{"compound": "the transition state of the gas-phase protolysis SiH(N(CH3)2)(NH2)2 + NH3 → Si(N(CH3)2)(NH2)3 + H2", "system": "singlet path", "method": "ωB97X-D3(BJ)", "H-H distance (forming bond) [Å]": 1.17, "H-H Mayer bond order (forming bond)": 0.42}
{"compound": "bare wurtzite ZnO(10-10)", "system": "ordered monolayer of the thiol C2H6S (R-SH → RS* + H*, R = ethyl, H* on a surface anion), 2.98 molecules per nm², 1 per cell", "method": "BEEF-vdW on rev-vdW-DF2 geometries", "remark": "this kind of calculation missed its lab check; such changes were mostly too negative", "change in work function on coating (the step in the vacuum level, with no band bending) [eV]": -1.02}
{"compound": "Pt_2 cluster on a 1T-PtSe2 monolayer", "system": "without surface reaction", "method": "rev-vdW-DF2", "remark": "the same calculation in r2SCAN+rVV10 missed its lab check; rests on an intact structure that is metastable against reacting with the surface", "energy of the heaped or upright form less the flat-lying form [eV]": 1.03}
{"compound": "am-InGaZnO4 with a surface OH concentration of 6.9 per nm²", "system": "adsorbed product of the step O-Ta(NMe2)4* + H2O → O-Ta(NMe2)3(OH)* + HNMe2 (earlier: Ta(NMe2)5 binds at O-H and loses NMe2 as HNMe2), areal coverage of 0.86 per square nanometer", "method": "r2SCAN on r2SCAN+rVV10 geometries", "remark": "one small patch, and a learned potential made the glass; the surface is metastable, as it has a lower form; the product may have lower forms", "shift of the vacuum level by the adsorbate (relative to the adsorbate-free surface) [eV]": -0.44}